r²SCAN run on ZnBe4O5 in P21 finished: ΔEf = -2.67 eV/atom
r²SCAN run on ordered Mg0.25Cd0.75Te in Pmn21 finished: ΔEf = -0.69 eV/atom
r²SCAN run on Ba6Mg19Al5 in F-43m finished: ΔEf = -0.06 eV/atom
r2SCANh run on diamond-cubic Ge finished: ΔEf = 0.00 eV/atom
r²SCAN run on Ba6Ga12O23(O2) in C2 finished: ΔEf = -2.37 eV/atom
r²SCAN run on TlV4Se5S3 in Cm finished: ΔEf = -0.91 eV/atom
r²SCAN run on LiMgBN2 in I-4m2 finished: ΔEf = -1.08 eV/atom
r²SCAN run on CuTi3S6 in P-31m finished: ΔEf = -1.37 eV/atom
r²SCAN run on OsPt2 in Immm finished: ΔEf = 0.16 eV/atom
r²SCAN run on ThHf2O6 in P-31m finished: ΔEf = -3.82 eV/atom
r2SCAN+rVV10 run on SnTeO4F2 in Pbcn finished: ΔEf = -1.71 eV/atom
rev-vdW-DF2 run on Cs3Li2CuSeS2 in Pmmn finished: ΔEf = -1.08 eV/atom